First-principles data

According to MACE-MPA-0 (machine-learned potential), Ta5NbN3 (tantalum niobium nitride) (Cm) has a formation enthalpy of -0.90 eV/atom.